First-principles data

## Mn3Pd7 (space group C2/m), (11-1) surface
DFT (r2SCAN) results
surface energy γ: 1.8 J/m²

## orthorhombic Sm3Mg4Ga4(110) slab (space group Immm, no. 71)
DFT (r2SCAN) results
surface energy γ: 1.1 J/m²

## trigonal SrNi2F6(11-22) slab (space group P-31m, no. 162)
DFT (r2SCAN) results
surface energy γ: 0.7 J/m²

## trigonal MgZnSeS(11-20) slab (space group P3m1, no. 156)
r2SCAN+rVV10 results
surface energy γ: 0.6 J/m²

## monoclinic Mg2Ta2O7(021) slab (space group C2/m, no. 12)
DFT (r2SCAN) results
surface energy γ: 0.8 J/m²

## TaMo2B2 (space group P4/mbm), (100) surface
DFT (r2SCAN) results
surface energy γ: 3.1 J/m²

## monoclinic Li2Er2B2SeO10(021) slab (space group P21/c, no. 14)
DFT (r2SCAN) results
remark: perhaps lowered by a distortion
surface energy γ: 1.0 J/m²

## Ruddlesden-Popper Sr3Fe2O6(100) slab (space group I4/mmm, no. 139)
DFT (r2SCAN) results
surface energy γ: 1.0 J/m²

## monoclinic PbCu2O2(111) slab (space group C2/c, no. 15)
r2SCAN+rVV10 results
surface energy γ: 0.7 J/m²

## monoclinic In2Sn(31-1) slab (space group C2/m, no. 12)
r2SCAN+rVV10 results
remark: perhaps lowered by a distortion
surface energy γ: 0.5 J/m²

## cubic Sc3SbO(111) slab (space group Pm-3m, no. 221)
r2SCAN+rVV10 results
surface energy γ: 1.0 J/m²

## DyPt8P2 (space group C2/m), (20-1) surface
DFT (r2SCAN) results
surface energy γ: 1.3 J/m²

## spinel Mg2GeO4(310) slab
DFT (r2SCAN) results
surface energy γ: 1.9 J/m²

## cubic NiIrP(331) slab (space group F-43m, no. 216), treated as non-magnetic
DFT (r2SCAN) results
surface energy γ: 1.6 J/m²

## Pd2Cu5Ga (space group P4/mmm), (113) surface
DFT (r2SCAN) results
surface energy γ: 1.6 J/m²

## orthorhombic TaZnAl(130) slab (space group Cmcm, no. 63)
DFT (r2SCAN) results
surface energy γ: 2.2 J/m²

## monoclinic NaPH2(010) slab (space group C2/c, no. 15)
r2SCAN+rVV10 results
surface energy γ: 0.2 J/m²

## CsCl-type TbBi(111) slab
r2SCAN+rVV10 results
surface energy γ: 0.7 J/m²

## monoclinic Sr2SiS4(011) slab (space group P21, no. 4)
r2SCAN+rVV10 results
surface energy γ: 0.5 J/m²

## LiLa4CuO8 (space group Cmmm), (131) surface
DFT (r2SCAN) results
surface energy γ: 1.0 J/m²

## trigonal Ta3C2(01-17) slab (space group P-3m1, no. 164)
DFT (r2SCAN) results
surface energy γ: 2.3 J/m²

## Fe13Ge2 (space group C2/m), (312) surface
DFT (r2SCAN) results
surface energy γ: 2.2 J/m²

## Fe4AlGe (space group C2/m), (010) surface
DFT (r2SCAN) results
surface energy γ: 1.9 J/m²

## rhombohedral Ti3Ru4Si(11-23) slab (space group R-3m, no. 166)
DFT (r2SCAN) results
surface energy γ: 3.0 J/m²

## orthorhombic FeCo5(010) slab (space group Cmmm, no. 65)
DFT (r2SCAN) results
surface energy γ: 2.6 J/m²

## tetragonal ScTi2Al5(116) slab (space group I4/mmm, no. 139)
DFT (r2SCAN) results
surface energy γ: 1.7 J/m²

## Nb13Pd3 (space group Amm2), (122) surface
DFT (r2SCAN) results
surface energy γ: 2.4 J/m²

## hexagonal W5N6(11-24) slab (space group P63/mcm, no. 193)
r2SCAN+rVV10 results
surface energy γ: 3.1 J/m²

## orthorhombic YFe5Ga7(010) slab (space group Imm2, no. 44)
DFT (r2SCAN) results
surface energy γ: 1.4 J/m²

## tetragonal RbLaS4(110) slab (space group P4/nbm, no. 125)
DFT (r2SCAN) results
remark: may be polar
surface energy γ: 0.8 J/m²

## tetragonal Zr5In4Al(111) slab (space group P4/mmm, no. 123)
DFT (r2SCAN) results
surface energy γ: 1.4 J/m²

## D023 HfAl3(112) slab
DFT (r2SCAN) results
surface energy γ: 1.7 J/m²